Computed values

r²SCAN with a full core hole gives an O atom (neighbours Ga at 1.86 Å (which has 4 O), Zn at 1.96 Å (5 O), In at 2.22 Å (6 O), In at 2.30 Å (5 O); 1.55 Å from the defect) at an O vacancy (charge +2; the missing O was bonded to 3 In and 1 Zn; nearest metals In at 1.8 Å, Zn at 2.2 Å, In at 2.4 Å, In at 2.6 Å and Zn at 3.3 Å) in amorphous InGaZnO4 cooled from the melt at 270 K/ps (1 eV broadening applied, energy calibrant: measured ZnO peak) (remark: such values missed their lab check; a learned potential made the glass; includes a lasting rearrangement of the glass) an onset of the O K-edge absorption (where the cross-section reaches 0.25 Mb) of 532.22 eV, a centroid of the O K-edge absorption (over 528 to 548 eV) of 538.61 eV, a peak energy of the O K-edge absorption (1st of 2 peaks) of 534.2 eV and a peak energy of the O K-edge absorption (2nd of 2 peaks) of 543.3 eV.